DFT (PBEsol) predicts that La2CrFeB8 in Amm2, no. 38 has an E_f of -0.46 eV atom⁻¹.
MACE-MPA-0 (machine-learned potential) gives Zr2TiPt2NiGe3 in Imm2, no. 44 an E_f of -0.84 eV atom⁻¹.
MACE-MPA-0+D3(BJ) (machine-learned potential) gives TaCl3Br in C2/m, no. 12 an E_f of -1.45 eV atom⁻¹.
HSE06 hybrid DFT predicts that V6Pd3NiAg2 in C2/m, no. 12 has an E_f of 0.04 eV atom⁻¹.
r2SCAN meta-GGA gives BeCdGe2As4 in I-4, no. 82 an E_f of -0.16 eV atom⁻¹.
DFT (PBEsol) gives Ag7Cu in Cmmm, no. 65 an E_f of 0.04 eV atom⁻¹.
PET-OMAD-S (machine-learned potential) gives Li4Ti4Pt4AlGa3 in I4mm, no. 107 an E_f of -0.52 eV atom⁻¹.
DFT (PBEsol) gives CsAg2Br3 in Cmcm an E_f of -0.92 eV atom⁻¹.
HSE06 hybrid DFT gives HfTa2MoC4 in I-4m2, no. 119 an E_f of -0.59 eV atom⁻¹.
SCAN+rVV10 predicts that Ag4Cu3 in C2/m, no. 12 (remark: doubtful: it includes the strain energy of another functional's geometry) has an E_f of 0.08 eV atom⁻¹.
r2SCAN meta-GGA gives CsRbK4O2Cl2 in P4/m, no. 83 an E_f of -1.56 eV atom⁻¹.
HSE06 hybrid DFT predicts that LaIrCoP2 in I-4m2 has an E_f of -0.98 eV atom⁻¹.
r2SCAN meta-GGA gives AgAu2VSe4 in P-42m, no. 111 an E_f of -0.32 eV atom⁻¹.
PET-MAD-S 1.6 (machine-learned potential) gives Ga2Se2S3 in Cm, no. 8 an E_f of -0.51 eV atom⁻¹.
DFT (PBEsol) gives Sc4Ni4Ga3Si in P2/m an E_f of -0.69 eV atom⁻¹.
r2SCAN meta-GGA gives Ta3Pd in Pm-3n an E_f of -0.17 eV atom⁻¹.